Crystal  System  Theory  Remark  Unsigned energy difference of the defect between the two domains [eV]
V_O point defect at the 180° DW on (100) in o-HfO2 (Pca2_1)  with the tetragonal pattern reversed and the polar layers in register, charge +1, defect at (0.25, 0.75, 0.25) of the non-polar parent's cell, 3-fold O site, one defect per 51 Å² of wall  PBEsol on r²SCAN+rVV10 geometries  not checked against measurements; uncorrected for its images' field, which can attract the wall  0.001
La in place of Hf paired with a vacancy of O at the 180° domain wall on (100) in polar orthorhombic (Pca21) HfO2  with the tetragonal pattern kept and the polar layers in register, charge +1, defect at (0.5, 0, 0.5) and (0.25, -0.25, 0.75) of the non-polar parent's cell, 3-fold O site, one defect per 51 Å² of wall  r²SCAN+rVV10  not checked against measurements; the defect's form is only metastable; uncorrected for its images' field, which can attract the wall; the defect changes its form as the wall passes  0.555